| Compound | Space group | Case | Method | Remark | Result | lab value |
|---|---|---|---|---|---|---|
| γ-MoC | P-6m2 | - | rev-vdW-DF2 | not checked against measurements | formation energy per atom -0.20 eV per atom | formation enthalpy -8.4 kJ/mol (simple hexagonal, 298 K) |
| gaseous Hf(OMe)4(NHMe2) | - | name: (dimethylamine)tetramethoxohafnium | ωB97M-V//ωB97X-D3(BJ) | DFT may falsely share the charge between the ion's pieces | cation relaxation energy, E(relaxed) − E(at neutral geometry), for a cation in loosely bound fragments -1.30 eV | - |